Calculated properties

* nickel bromate (Ni(BrO₃)₂) (#205): r2SCAN+U shear modulus 11 GPa, Young's modulus 30 GPa
* Cu₁₁CoIn₄S₁₆ (#115): r2SCAN+rVV10 shear modulus 22 GPa, Young's modulus 62 GPa